Simulation summary

Mn3Ni (space group No. 139) by TM → net magnetic moment 0.37 μB per atom
C12H11Cl3CoN6 (space group P-1), at 0.5 GPa by optB86b-vdW → net magnetic moment 0.09 μB per atom
Co4NiCu3 (space group No. 166) by LDA+SOC → net magnetic moment 0.78 μB per atom
VSnNbS6 (space group R3) by HSE06+D3(BJ) → net magnetic moment 0.12 μB per atom
Y2CoPd3 (space group No. 166) by PBEsol → net magnetic moment 0.13 μB per atom
hexagonal Mn3Ge, ε_[0001] = +0.75%, uniaxial by r2SCAN → net magnetic moment 2.62 μB per atom [expt.: unstrained Mn3Ge (D0_22, I4/mmm): saturation moment per atom = 0.23 μB (298 K, composition Mn3.4Ge)]
NaLiCoS2 (space group No. 8) by B3PW91 → net magnetic moment 0.00 μB per atom
KV2S2O (space group No. 123), under biaxial strain of +1.6% in the (001) plane by HSE06 → net magnetic moment 0.00 μB per atom